Calculated properties

Compound	Symmetry	Functional	Result
orthorhombic Co3GaZr3	Cmcm, No. 63	r2SCAN meta-GGA	ρλ product along the least favorable axis 26.0 ×10⁻¹⁶ Ω m²
hexagonal Rh3Y7	P63mc, No. 186	r2SCAN meta-GGA	ρλ product along the least favorable axis 71.3 ×10⁻¹⁶ Ω m²; transport spin polarization -13 %
monoclinic Ca8Mg2Rh	C2/m, No. 12	r2SCAN meta-GGA	ρλ product along the least favorable axis 26.7 ×10⁻¹⁶ Ω m²
Ba3Zn3Si2	Cmcm	r2SCAN meta-GGA	ρλ product along the least favorable axis 72.9 ×10⁻¹⁶ Ω m²
orthorhombic In3Zr5	Cmmm, No. 65	r2SCAN meta-GGA	ρλ product along the least favorable axis 22.8 ×10⁻¹⁶ Ω m²
tetragonal C4Nb4Sc	I4/m, No. 87	r2SCAN meta-GGA	ρλ product along the least favorable axis 34.2 ×10⁻¹⁶ Ω m²
tetragonal Cu12GeZn3	P4/mmm, No. 123	r2SCAN meta-GGA	ρλ product along the least favorable axis 9.60 ×10⁻¹⁶ Ω m²
Nb3SeS3	P63/m	r2SCAN meta-GGA	ρλ product along the least favorable axis 143 ×10⁻¹⁶ Ω m²